Computed values

| Compound | Symmetry | Case | Method | E_vac − E_CBM [eV] |
|---|---|---|---|---|
| Zr3TiS8 | R-3m | sheet, 3 layers | LDA | 5.97 |
| Zr2N2O | I4/mmm | (100) facet, 8.0 Å thick layer | HISS | 1.77 |
| ordered In0.2Ga0.8As | I-4m2 | (100) facet, 4.1 Å thick layer | HSE06 | 3.52 |
| Ca5As4P4 | C2/m | (010) facet, 12.1 Å thick layer | r2SCAN | 2.29 |
| CsO4Br | I4_1/amd | (001) facet, 14.8 Å thick layer | r2SCAN+D3(BJ) | 3.33 |
| KAuCdS2 | P2/c | (010) surface, 21.4 Å film | HSE06 | 2.45 |
| TiP2S6 | R3 | 2D sheet, 1 ML | r2SCAN+D3(BJ) | 5.05 |
| AgV2O6 | P-1 | (110) facet, 9.9 Å thick layer | PBEsol+U | 6.46 |